Computed values

## Sr4Te2BrCl3 (Cm)
LDA results
remark: doubtful: it includes the strain energy of another functional's geometry
mixing enthalpy with respect to P-3m1 Sr2TeBr2 and P-3m1 Sr2TeCl2: 4.893 meV per atom

## Sr4Te2Br3Cl (Cm)
r2SCAN+rVV10 results
mixing enthalpy with respect to P-3m1 Sr2TeBr2 and P-3m1 Sr2TeCl2: 3.518 meV per atom